Simulation summary

According to LDA, Ca1 Ge2 Mg1 P4 (#82) (on the lattice of CaMgSi2P4) has a m_h* (harmonic average over directions) of 0.402 m_e.

At the LDA level, BiIrF6 (R-3) shows a m_h* (harmonic average over directions) of 2.585 m_e.

At the r2SCAN+rVV10 level, Bi2 Ge1 Te4 (#160) (R3m order with 30% unlike pairs) (remark: doubtful: the gap is so narrow that the bands may be inverted) shows a m_h* (harmonic average over directions) of 0.344 m_e.

At the PBEsol level, Al1 As4 Ga4 P1 (#160) shows a m_h* (harmonic average over directions) of 0.125 m_e.

At the LDA level, Ag2 Ba1 C2 O6 (#147) (remark: doubtful) shows a m_h* (harmonic average over directions) of 2.843 m_e.

At the PBEsol level, NaAuO2 (sodium aurate) (#63) shows a m_h* (harmonic average over directions) of 2.013 m_e.

At the rVV10 level, C6H4F8N2O6 (#2) (+1.6% biaxial strain in the (100) plane, other dimensions held) (remark: doubtful) shows a m_h* (harmonic average over directions) of 7.641 m_e.

At the rVV10 level, C5H5BO4 (#14) (-2.4% biaxial strain in the (001) plane) shows a m_h* (harmonic average over directions) of 2.165 m_e, a strain energy of 1.509 meV/atom and an average in-plane stress (σ_xx + σ_yy)/2 (tensile > 0) of -1.093 GPa.

At the N12 level, Cs4 O4 Sn1 (#12) (remark: doubtful) shows a m_h* (harmonic average over directions) of 3.523 m_e.

At the MS-PBEl level, Co2 Ge1 Nb2 Si1 (#115) (+2.4% uniaxial strain along [001], other dimensions held) (remark: doubtful) shows a m_h* (harmonic average over directions) of 0.596 m_e.

At the rev-vdW-DF2 level, SiCl4 (silicon(IV) chloride) (#217) shows a m_h* (harmonic average over directions) of 2.064 m_e and a median optical transition energy of 9.976 eV.

According to r2SCAN, Ba3V2O8 (R-3m) (+2% biaxial strain in the (0001) plane) has a m_h* (harmonic average over directions) of 2.363 m_e, a strain energy of 4.374 meV/atom and an average in-plane stress (σ_xx + σ_yy)/2 (tensile > 0) of 2.378 GPa.